Simulation summary

Formula  Symmetry  Theory  Result
CuCoSeCl  I2₁2₁2₁  r2SCAN  current spin polarization P (maximized over direction) 0.0 %; maximum altermagnetic splitting ΔE_max 0.00 eV; mean altermagnetic spin-splitting energy ⟨ΔE⟩ 0.000 eV; energy of the lowest non-altermagnetic order relative to the lowest altermagnetic order -14.4 meV per magnetic atom
VF₃  Pnma  r2SCAN+U  current spin polarization P (maximized over direction) 0.0 %; maximum altermagnetic splitting ΔE_max 0.00 eV; mean altermagnetic spin-splitting energy ⟨ΔE⟩ 0.000 eV; energy of the lowest non-altermagnetic order relative to the lowest altermagnetic order -9.8 meV per magnetic atom
CeFeSi  I4₁md  r2SCAN  current spin polarization P (maximized over direction) 0.0 %; maximum altermagnetic splitting ΔE_max 0.00 eV; mean altermagnetic spin-splitting energy ⟨ΔE⟩ 0.000 eV; energy of the lowest non-altermagnetic order relative to the lowest altermagnetic order -5.7 meV per magnetic atom
Li₂CoF₆  P4₂/mnm  r2SCAN  current spin polarization P (maximized over direction) 0.0 %; maximum altermagnetic splitting ΔE_max 0.00 eV; mean altermagnetic spin-splitting energy ⟨ΔE⟩ 0.000 eV; energy of the lowest non-altermagnetic order relative to the lowest altermagnetic order -1.4 meV per magnetic atom
RbIrTaO₆  Imm2  r2SCAN+rVV10  current spin polarization P (maximized over direction) 0.0 %; maximum altermagnetic splitting ΔE_max 0.00 eV; mean altermagnetic spin-splitting energy ⟨ΔE⟩ 0.000 eV; energy of the lowest non-altermagnetic order relative to the lowest altermagnetic order -24.9 meV per magnetic atom
NaCu₃O₄  Pm3̄n  r2SCAN  current spin polarization P (maximized over direction) 0.0 %; maximum altermagnetic splitting ΔE_max 0.00 eV; mean altermagnetic spin-splitting energy ⟨ΔE⟩ 0.000 eV
K₂MgCrF₆  P4₂/mmc  r2SCAN+U  current spin polarization P (maximized over direction) 0.0 %; maximum altermagnetic splitting ΔE_max 0.00 eV; mean altermagnetic spin-splitting energy ⟨ΔE⟩ 0.000 eV; energy of the lowest non-altermagnetic order relative to the lowest altermagnetic order -6.7 meV per magnetic atom
crednerite CuMnO₂  -  r2SCAN+U  current spin polarization P (maximized over direction) 0.0 %; maximum altermagnetic splitting ΔE_max 0.00 eV; mean altermagnetic spin-splitting energy ⟨ΔE⟩ 0.000 eV
Fe₃SbAs₂O₁₂  P2/c  r2SCAN+U  current spin polarization P (maximized over direction) 0.0 %; maximum altermagnetic splitting ΔE_max 0.00 eV; mean altermagnetic spin-splitting energy ⟨ΔE⟩ 0.000 eV; energy of the lowest non-altermagnetic order relative to the lowest altermagnetic order -11.7 meV per magnetic atom
CsCuFeF6  P21  r2SCAN+rVV10  current spin polarization P (maximized over direction) 0.0 %; maximum altermagnetic splitting ΔE_max 0.00 eV; mean altermagnetic spin-splitting energy ⟨ΔE⟩ 0.000 eV; energy of the lowest non-altermagnetic order relative to the lowest altermagnetic order -10.5 meV per magnetic atom
Mn₃HF₅  I4₁md  r2SCAN+U  current spin polarization P (maximized over direction) 0.0 %; maximum altermagnetic splitting ΔE_max 0.00 eV; mean altermagnetic spin-splitting energy ⟨ΔE⟩ 0.000 eV; energy of the lowest non-altermagnetic order relative to the lowest altermagnetic order -1.0 meV per magnetic atom
CrOsO₄  P2₁2₁2  r2SCAN+U  current spin polarization P (maximized over direction) 0.0 %; maximum altermagnetic splitting ΔE_max 0.00 eV; mean altermagnetic spin-splitting energy ⟨ΔE⟩ 0.000 eV; energy of the lowest non-altermagnetic order relative to the lowest altermagnetic order -25.9 meV per magnetic atom
TlFe(SO4)2  C2/m  r2SCAN+U  current spin polarization P (maximized over direction) 0.0 %; maximum altermagnetic splitting ΔE_max 0.00 eV; mean altermagnetic spin-splitting energy ⟨ΔE⟩ 0.000 eV
K₃Mg₂Cr₂F₁₂  C2/c  r2SCAN+U  current spin polarization P (maximized over direction) 0.0 %; maximum altermagnetic splitting ΔE_max 0.00 eV; mean altermagnetic spin-splitting energy ⟨ΔE⟩ 0.000 eV; energy of the lowest non-altermagnetic order relative to the lowest altermagnetic order -29.6 meV per magnetic atom
WCl4  P-1  r2SCAN+U+rVV10  current spin polarization P (maximized over direction) 0.0 %; maximum altermagnetic splitting ΔE_max 0.00 eV; mean altermagnetic spin-splitting energy ⟨ΔE⟩ 0.000 eV
SrMoO3  P-1  r2SCAN+U  current spin polarization P (maximized over direction) 0.0 %; maximum altermagnetic splitting ΔE_max 0.00 eV; mean altermagnetic spin-splitting energy ⟨ΔE⟩ 0.000 eV